Simulation summary

Compound  Method  Result
Si(001)/SiO$_2$ interface (model A) with Si hopping via O-Si⁴⁺-O around site 18 (θ(Si-O-Si) = 144°, 154°)  HSE06  formation energy (reference: atom in c-Si) 2.92 eV; energy after the jump minus energy before 1.30 eV; migration energy 2.01 eV
diffusion jump of germanium along Si(IV)–O–Si(IV) in the model E amorphous SiO$_2$ network (linkage 31, θ(Si–O–Si) = 133°)  PET-MAD (a learned potential, repeats: 2x2x1)  formation energy (reference: atom in c-Si) 3.48 eV; migration energy 0.431 eV
Tl hopping along O-Si⁴⁺-O at a Si(110)/SiO2 interface, model A (around 40: Si-O-Si 160° and 117°) at -2.2% strain  PET-MAD (a learned potential)  formation energy (reference: atom in c-Si) 4.00 eV; energy after the jump minus energy before 0.920 eV
S migration along O–Si⁴⁺–O at the Si(001)/SiO$_2$ interface (model A, site 29, Si–O–Si angles 148° and 165°)  PET-MAD (a learned potential)  formation energy (reference: atom in c-Si) 1.21 eV; migration energy 1.91 eV
Si hopping along O-Si⁴⁺-Se(for O) at a Si(110)/SiO2 interface, model D (around 12: Si-O-Si 128° and 127°)  PET-MAD (a learned potential)  formation energy (reference: atom in c-Si) 2.84 eV; energy after the jump minus energy before -0.397 eV
O→Si⁴⁺→NH hop of C around site 19 in Si(001)/SiO$_2$ interface model A (NH on the O site, Si-O-Si bond angles of 144° and 155°)  PET-MAD (a learned potential)  formation energy (reference: atom in c-Si) 3.76 eV; energy after the jump minus energy before -1.30 eV
Zn jump along the Si(1+)-O-Si(2+) bridge at the SiO$_2$/Si(111) interface (model E, across 14: 130° Si-O-Si angle)  r2SCAN (VASP, relaxed, test path: True)  formation energy (reference: atom in c-Si) 0.375 eV; migration energy 1.38 eV
Si hopping along O-Pb(for Si⁴⁺)-O at a rough Si(001)/SiO2 interface (around 25: Si-O-Si 146° and 135°)  PET-MAD (a learned potential)  formation energy (reference: atom in c-Si) -3.82 eV; energy after the jump minus energy before 3.74 eV
silicon jump along the CH$_2$-Si⁴⁺-O linkage in model A of the interface between (001) silicon and SiO$_2$ (CH$_2$ in place of one oxygen atom, around site 19, Si-O-Si bond angles of 144° and 155°)  PET-MAD (a learned potential)  formation energy (reference: atom in c-Si) 3.39 eV; energy after the jump minus energy before 0.733 eV
S hopping along Si⁴⁺-Se(for O)-Si⁴⁺ in amorphous SiO2, model A (across 31: Si-O-Si 142°)  PET-MAD (a learned potential)  formation energy (reference: atom in c-Si) -0.196 eV; energy after the jump minus energy before 0.0482 eV
K migration along O-Si⁴⁺-O at the Si(111)/SiO$_2$ interface under -2.4% strain (model A, around site 5, Si-O-Si angles 124° and 117°)  PET-MAD (a learned potential)  formation energy (reference: atom in c-Si) -5.05 eV; energy after the jump minus energy before -1.52 eV
Sb hopping along Si⁰-Sn(for Si³⁺)-O at a Si(001)/SiO2 interface, model B (entry 5: Si-Si 2.34 Å, Si-O-Si 137°) at +0.4% strain  PET-MAD (a learned potential)  formation energy (reference: atom in c-Si) 1.79 eV; migration energy 2.24 eV
Rb diffusion step along Si⁰–Si²⁺–O for entry 12 of Si(001)–SiO$_2$ interface model A (Si–Si separation of 2.33 Å, Si–O–Si angle of 138 degrees)  HSE06 (VASP, on relaxed structures)  formation energy (reference: atom in c-Si) -3.36 eV; migration energy 0.0708 eV
Cu diffusion step via Si⁰–Si³⁺–O at the SiO$_2$/Si(111) interface (model E, entry 1, d(Si–Si) = 2.33 Å, ∠Si–O–Si = 114°) at strain ε = -1.5%  PET-MAD (a learned potential)  formation energy (reference: atom in c-Si) -0.0105 eV; migration energy 2.72 eV
O hopping along Si³⁺-O-Ge(for Si³⁺) at a Si(110)/SiO2 interface, model D (across 13: Si-O-Si 137°)  PET-MAD (a learned potential)  formation energy (reference: atom in c-Si) 4.72 eV; energy after the jump minus energy before -0.0812 eV
carbon diffusing via Si⁰–Si³⁺–O at the SiO$_2$/Si(110) interface strained by -6.0% (model A, entry 8: d(Si–Si) = 2.34 Å, ∠Si–O–Si = 134°)  r2SCAN (VASP, relaxed, arrangements: 3)  formation energy (reference: atom in c-Si) 0.299 eV; energy after the jump minus energy before 4.15 eV
jump of platinum along Si(IV)–O–Si(IV) unit 16 with a bond angle of 126° in the amorphous SiO$_2$ network (model F)  HSE06  formation energy (reference: atom in c-Si) 3.95 eV; energy after the jump minus energy before -0.752 eV; migration energy 0.237 eV
C hopping along S(for O)-Si⁴⁺-O at a Si(110)/SiO2 interface, model A (around 7: Si-O-Si 128° and 145°) at -0.1% strain  HSE06  formation energy (reference: atom in c-Si) 3.35 eV; energy after the jump minus energy before 0.456 eV
Pb hopping along Si⁰-Si³⁺-O at a Si(110)/SiO2 interface, model A (entry 8: Si-Si 2.34 Å, Si-O-Si 134°) at +6.0% strain  PET-MAD (a learned potential)  formation energy (reference: atom in c-Si) 2.96 eV; energy after the jump minus energy before -1.46 eV
P hopping along Si³⁺-O-Si⁴⁺ at a Si(001)/SiO2 interface, model B (across 1: Si-O-Si 123°) at -4.2% strain  PET-MAD (a learned potential)  formation energy (reference: atom in c-Si) 4.36 eV; energy after the jump minus energy before 0.334 eV
N hopping along Si³⁺-S(for O)-Si³⁺ at a rough Si(001)/SiO2 interface (across 21: Si-O-Si 146°)  PET-MAD (a learned potential)  formation energy (reference: atom in c-Si) 0.758 eV; migration energy 0.36 eV
N hopping along Si⁰-Si²⁺-O at a Si(001)/SiO2 interface, model A (entry 32: Si-Si 2.36 Å, Si-O-Si 142°) at -1.2% strain  PET-MAD (a learned potential)  formation energy (reference: atom in c-Si) -1.95 eV; energy after the jump minus energy before 4.34 eV
Si diffusion jump via O-C-O, with C occupying the Si⁴⁺ site, in SiO$_2$/Si(110) interface model B (around site 1, ∠Si-O-Si = 123° and 124°)  HSE06  formation energy (reference: atom in c-Si) 2.20 eV; energy after the jump minus energy before -0.527 eV
H hopping along Si⁰-Si¹⁺-O at a Si(111)/SiO2 interface, model E (entry 21: Si-Si 2.38 Å, Si-O-Si 127°) at -1.5% strain  PET-MAD (a learned potential)  formation energy (reference: atom in c-Si) -0.421 eV; migration energy 0.424 eV
Ge_O–Si⁴⁺–O hop of C at Si(110)/SiO$_2$ (interface model A, strain ε = -0.1%, around 7, θ(Si–O–Si) = 128° and 145°)  PET-MAD (a learned potential)  formation energy (reference: atom in c-Si) -1.04 eV; energy after the jump minus energy before 4.14 eV
germanium jump along Si(IV)-S-Si(IV) in amorphous SiO$_2$ model G (across bridge 21, a 130° Si-O-Si bridge with O replaced by S)  PET-MAD (a learned potential)  formation energy (reference: atom in c-Si) 3.62 eV; migration energy 0.661 eV
Si hopping along O-Sn(for Si⁴⁺)-O at a rough Si(001)/SiO2 interface (around 13: Si-O-Si 132° and 121°)  PET-MAD (a learned potential)  formation energy (reference: atom in c-Si) 0.864 eV; energy after the jump minus energy before 0.696 eV
Al diffusion step along Si⁰–Si²⁺–O for entry 55 of Si(001)–SiO$_2$ interface model A (Si–Si separation of 2.37 Å, Si–O–Si angle of 148 degrees)  PET-MAD (a learned potential)  formation energy (reference: atom in c-Si) 2.79 eV; energy after the jump minus energy before -1.70 eV
Pb jump along O-Ge-O, with Ge replacing Si⁴⁺, at the model D Si(110)/SiO$_2$ interface (around site 32, ∠Si-O-Si = 158° and 128°)  HSE06 (VASP, on relaxed structures, arrangements: 3, test path: True)  formation energy (reference: atom in c-Si) 1.48 eV; migration energy 0.221 eV
O jump along the O–Si(4+)–O linkage around site 3 (∠Si–O–Si = 115° and 144°) in amorphous SiO$_2$ with one oxygen vacancy  PET-MAD (a learned potential)  formation energy (reference: atom in c-Si) 4.29 eV; migration energy 1.50 eV
Mg hopping along O-Si⁴⁺-O in amorphous SiO2, model E (around 1: Si-O-Si 112° and 160°)  PET-MAD (a learned potential)  formation energy (reference: atom in c-Si) -1.40 eV; migration energy 3.24 eV
B jump in a-SiO$_2$ (model C, path O–Si⁴⁺–O, site 60, θ(Si–O–Si) = 131°, 129°)  PET-MAD (a learned potential)  formation energy (reference: atom in c-Si) 2.66 eV; energy after the jump minus energy before -0.505 eV